1. Sc6NbO12 (R-3), (0001) surface, ending in 3 O over 3 O and 3 Sc: DFT (r2SCAN) E_surf 0.85 J m-2
2. MoN(001) slab (Pnma), terminated by N over Mo: DFT (r2SCAN) E_surf 2.31 J m-2
3. D03 W3Ta(100) slab, terminated by a half-occupied layer of W over TaW: DFT (r2SCAN) E_surf 4.02 J m-2
4. layered perovskite TiYNaO4(100) slab (Pbcm), terminated by Na over O: DFT (r2SCAN) E_surf 0.47 J m-2
5. Co2Sr5N4(100) slab (P4/ncc), terminated by a half-occupied layer of Sr over SrN: DFT (r2SCAN) E_surf 0.65 J m-2
6. Ti2HfC2(0001) slab (R-3m), terminated by Ti over C: DFT (r2SCAN) E_surf 1.79 J m-2
7. IrSmSb(001) slab (Pnma), terminated by Sm over IrSb: DFT (r2SCAN) E_surf 1.41 J m-2
8. Al3Pd2RhZr3(10-10) slab (P-62m), terminated by Zr over Pd: DFT (r2SCAN) E_surf 2.00 J m-2
9. Ir4Ca3Ge4(110) slab (I-43m), terminated by a half-occupied layer of Ca over Ge: DFT (r2SCAN) E_surf 1.41 J m-2
10. Al4RhLa2Ge2(103) slab (I4/mmm), terminated by La over Al: DFT (r2SCAN) E_surf 1.40 J m-2
11. ordered SrIn0.5Al1.5(010) slab (Cm), terminated by Sr2InAl3 over Sr2InAl3: DFT (r2SCAN) E_surf 0.86 J m-2
12. Au3Ca5(101) slab (I4/mcm), terminated by a half-occupied layer of Ca over Ca and Au: DFT (r2SCAN) E_surf 0.67 J m-2
13. Ga2Ge2O7(100) slab (P21/c), terminated by O over Ga: DFT (r2SCAN) E_surf 0.59 J m-2
14. CeCu2Ge2 (I4/mmm), (101) surface, ending in half a plane of Ce over Cu: DFT (r2SCAN) E_surf 1.38 J m-2
15. rhombohedral CsGeCl3 (R3m), (11-20) surface, ending in Cl over CsGeCl: r2SCAN+rVV10 E_surf 0.16 J m-2
16. AgHf(100) slab (P4/nmm), terminated by AgHf over AgHf: DFT (r2SCAN) E_surf 1.92 J m-2
17. Bi2CsBr7(001) slab (P-1), terminated by Br over Br and Bi: r2SCAN+rVV10 E_surf 0.27 J m-2
18. YCrWO6 (Pna21), (100) surface, ending in half a plane of O over half a plane of O, WO, Cr, O, Y, 2 O, 2 O, Y, O, Cr, WO, 2 O, 2 O and WO: r2SCAN+U E_surf 1.38 J m-2
19. IrZrSi(100) slab (Pnma), terminated by Zr over Ir: DFT (r2SCAN) E_surf 2.54 J m-2
20. double perovskite OsBa2LiO6(110) slab, terminated by 2 O over LiBa2OsO2: DFT (r2SCAN) E_surf 0.70 J m-2
21. Lu2Si2O7(101) slab (P43212), terminated by O over O: DFT (r2SCAN) E_surf 1.45 J m-2
22. half-Heusler BiPdYb(100) slab, terminated by a half-occupied layer of Pd over YbBi: r2SCAN+rVV10 E_surf 1.13 J m-2
23. Na4SnO4 (P-1), (2-21) surface, ending in NaO (out of Na4SnO4) over Na3SnO3 (out of Na4SnO4) and Na4SnO4: DFT (r2SCAN) E_surf 0.77 J m-2
24. Ni2SrGe2(103) slab (I4/mmm), terminated by Ni over Ge: DFT (r2SCAN) E_surf 0.90 J m-2
25. ZrF4(010) slab (P21/c), terminated by 2 F over ZrF: DFT (r2SCAN) E_surf 0.55 J m-2
26. Re3S4Br (P21/c), (001) surface, ending in S over ReS2: DFT (r2SCAN) E_surf 0.26 J m-2
27. Pb2SO4F2(31-1) slab (C2/c), terminated by PbO3F over S: DFT (r2SCAN) E_surf 0.33 J m-2
28. cubic perovskite NiRbF3(110) slab, terminated by a half-occupied layer of F over RbNiF: r2SCAN+U E_surf 0.74 J m-2
29. Ca2Co6P5 (I4/mmm), (101) surface, ending in Co over P, P, Co and Ca: DFT (r2SCAN) E_surf 1.69 J m-2
30. AuBaSbTe3(11-1) slab (P21/m), terminated by 2 Te over Au: r2SCAN+rVV10 E_surf 0.40 J m-2
31. CaNiC2O6(0001) slab (R-3), terminated by a half-occupied layer of Ni over CO3: r2SCAN+U E_surf 1.01 J m-2
32. Cu2GeS3(010) slab (Imm2), terminated by CuS over GeS: DFT (r2SCAN) E_surf 0.38 J m-2